compound  symmetry  system  theory  result
AgNbP2O8  C2/m, monoclinic  conduction electrons  HSE06 + SOC  Seebeck coefficient at 900 K (doping 1e+18 per cm³) -760 μV/K; Seebeck coefficient at 900 K (doping 1e+19 per cm³) -562 μV/K; Seebeck coefficient at 900 K (doping 1e+20 per cm³) -365 μV/K; Seebeck coefficient at 900 K (doping 1e+21 per cm³) -173 μV/K
Ga2AlCrO6  R3  at 300 K  r2SCAN+U  lattice thermal conductivity (a) 15 W/(m K); lattice thermal conductivity (b) 15 W/(m K); lattice thermal conductivity (c) 17 W/(m K)
calcium dialuminate (CaAl4O7)  C2/c, monoclinic  hole transport  HSE06 + SOC  Seebeck coefficient at 600 K (doping 1e+18 per cm³) 714 μV/K; Seebeck coefficient at 600 K (doping 1e+19 per cm³) 515 μV/K; Seebeck coefficient at 600 K (doping 1e+20 per cm³) 316 μV/K; Seebeck coefficient at 600 K (doping 1e+21 per cm³) 107 μV/K
NdCsO2  P63/mmc, hexagonal  -  DFT-r2SCAN  mean on site force constant (Cs) 55 N/m; mean on site force constant (Nd) 187 N/m; mean on site force constant (O) 99 N/m